With DFT (PBEsol), we obtain for CuMnSb (space group I-4m2, no. 119) (uniaxial [100] strain of -1.5%) a density of states within about 0.4 eV of the Fermi level of 0.408 states/eV per atom, a largest spin moment on one atom of 3.824 μB, an energy relative to the unstrained cell of 1.411 meV/atom and a uniaxial stress, positive in tension of -1.497 GPa. Experiment gives unstrained CuMnSb (cubic, F-43m) an ordered moment of 3.9 μB (for Mn, 4.2 K).